| formula | symmetry | case | functional | remark | result |
|---|---|---|---|---|---|
| K4ZnAsP | R3m | Rb substituting for K (next to 3 As, 6 K and 1 P), 1 in 16 | r2SCAN | - | substitution energy 0.1 eV |
| V₂Pd | Fd3̄m, #227 | Va_V[0], 24-atom cell | HSE06 | doubtful: the average over energy may be far from the value at the Fermi level itself, and can even change the other way | density of states within about 0.4 eV of the Fermi level 0.656 states/eV per atom |
| SnAsTe₃ | R3m, #160 | 2D sheet, 2 layers | vdW-DF2 | - | density of states within about 0.2 eV of the Fermi level 0.484 states/eV per atom |
| BaAgCuSb₂ | P4/nmm, #129 | Va_Sb[0] (5-fold site), 30-atom cell, from the pure elements | r2SCAN+SOC | doubtful: it includes the strain energy of another functional's geometry | formation energy 2.3 eV |
| V₆GaNi | Pm3̄, #200 | - | PBEsol+DMFT | - | largest lasting moment of a d shell in the paramagnet 0.403 μB; largest instantaneous moment of a d shell 1.925 μB; mass enhancement of the quasiparticles 1.436 |
| AgBC₄N₄ | P4̄3m, #215 | W_Ag, 1 in 4 | AM05 | - | net spin moment of the cell 1 μB; largest spin moment on one atom 0.140 μB |
| Li₂MgCoF₆ | R3, #146 | - | r2SCAN | - | largest spin moment on one atom 2.691 μB |
| SrAu2Ga2Sn | P-3m1 | (11-20) surface, 6.8 Å film | PBEsol | - | density of states within about 0.2 eV of the Fermi level 0.539 states/eV per atom |
| double perovskite Ca₂CrSbO₆(010) surface | - | 8.3 Å film | PBEsol | - | calculated band gap 0.0 eV |
| CrMoCN | P3̄m1, #164 | - | r2SCAN+rVV10 | - | density of states within about 0.2 eV of the Fermi level 0.383 states/eV per atom |
| Mg₄Ga₂N | I4₁/amd, #141 | Nᵢ[0], 28-atom cell | HSE06 | - | density of states within about 0.4 eV of the Fermi level 0.166 states/eV per atom |
| Ge₃Si₂C | P3m1, #156 | - | LDA | - | calculated band gap 0.0 eV |
| beta-Co₂P₂O₇(110) surface | - | 10.0 Å film | HSE06 | - | surface energy 0.3 J/m² |
| Sc₃SiTe₂(010) surface | C2/m, #12 | 18.0 Å film | SG4 | - | work function 3.6 eV |
| ScTi7Ni4 | Cm | far pair | SG4 | - | density of states within about 0.4 eV of the Fermi level 1.365 states/eV per atom |
| IrZnIn₂(112̄0) surface | P6₃/mmc, #194 | 11.1 Å film | r2SCAN+SOC | - | density of states within about 0.2 eV of the Fermi level 0.351 states/eV per atom |
| Y₃Ag₃Ga₈ | C2/m, #12 | La_Y (17-fold site), 1 in 6 | r2SCAN | - | density of states within about 0.4 eV of the Fermi level 0.264 states/eV per atom |
| NbMoS2Se2 | P-6m2 | neutral S-on-Mo antisite, 24-atom cell | vdW-DF-C09 | - | density of states within about 0.4 eV of the Fermi level 0.534 states/eV per atom |
| Pt₃Au₂Cu₄(100) surface | C2/m, #12 | 4.0 Å film | PBEsol | - | density of states within about 0.2 eV of the Fermi level 0.661 states/eV per atom |
| CaAuP(112̄0) surface | P6₃/mmc, #194 | 4.2 Å film | r2SCAN | - | calculated band gap 0.9 eV |
| FePd3Cu | Cmcm | (001) surface, 7.7 Å film | PBEsol | - | net magnetic moment 0.8 μB per atom |
| HfTaGe | Pnma, #62 | - | PBEsol | - | calculated band gap 0.0 eV |
| SnSi2As4 | P-42m | neutral Si interstitial, 28-atom cell, from the pure elements | r2SCAN | - | formation energy 2.2 eV |
| Cd₂Hg₄SeS₅ | P1, #1 | - | Stillinger-Weber (force field) | - | transverse speed of sound in a polycrystal 2.018 km/s; elastic Debye temperature 228.3 K |